r2SCAN on HSE06 geometries predicts that a nearest-neighbor S_N–Ti_Al pair in AlN (aluminium nitride) (charge 0, spin 1, about C3v symmetry, nucleus: N with 3 Al at 1.84 to 1.86 Å and 1 Ti at 2.04 Å, 2.04 Å from the atom with the most spin, mean of 3 alike) (remark: in a test radical the isotropic part was over 25% off the all-electron value) has an isotropic part of the nitrogen-14 hyperfine tensor of -0.90 MHz and an axial part b of the ¹⁴N hyperfine interaction (A∥ = a_iso + 2b) of 0.86 MHz.